NbMoCo (I4mm) by r²SCAN-L → DOS within ~0.2 eV of E$_{F}$ 1.010 states/eV per atom, avg. Fermi velocity v$_{F}$ 3.725 10⁵ m/s
InGa$_{4}$AlP$_{6}$ (indium gallium aluminum phosphide) (Pmm2), uniaxial strain ∥ [001]: +1% by HSE06 → longest P–neighbour distance in the first coordination sphere 2.520 angstrom, mean transverse normal strain -0.304 %
CoAl3 (P63/mmc), +2.25% uniaxial strain along [0001], other dimensions held by PBEsol+DMFT → largest long-lived d-shell local moment in the paramagnetic state 0.056 μ_B, maximum short-time (τ = 0) d-shell moment 1.318 μ_B, quasiparticle mass renormalisation 1.121
CsKI$_{2}$O$_{6}$ (Pm), +1.5% biaxial (001) strain at constant perpendicular cell length by HSE06 → computed energy gap 4.4 eV